Calculated properties

cubic CdTe, biaxial ε∥ = -1%, (001) plane / HSE06@PBE / calculated energy gap 1.45 eV [experimental value: unstrained CdTe (F-43m): band gap = 1.5 eV (bulk)]
Au₃Cu [No. 221] / DFT (PBEsol) / calculated energy gap 0.00 eV [experimental value: band gap = 0 eV (ordered L1_2, metallic, no gap)]
zinc-blende BP [No. 216], biaxial ε∥ = -1.5%, (111) plane / GW (G0W0@PBEsol) / calculated energy gap 1.77 eV [experimental value: unstrained BP (zinc blende, F-43m): band gap = 2.0 eV]
wurtzite InN [No. 186], uniaxial [0001] strain of +1% / DFT (PBE) / calculated energy gap 0.00 eV [experimental value: unstrained InN (P63mc): band gap = 0.7 eV (approximate)]
NaCl-type KBr / DFT (PBEsol) / calculated energy gap 4.33 eV [experimental value: band gap = 7.6 eV]
rock-salt LiF, uniaxial [001] strain of +0.5% / DFT (PBEsol) / calculated energy gap 9.01 eV [experimental value: unstrained LiF (Fm-3m): band gap = 13.6 eV (direct)]
ZrRuPtSi2 [I-4m2] / LAK / calculated energy gap 0.00 eV
zinc-blende CdSe [F-43m] / HSE06@PBE / calculated energy gap 1.40 eV [experimental value: band gap = 1.7 eV (sphalerite, 300 K, direct)]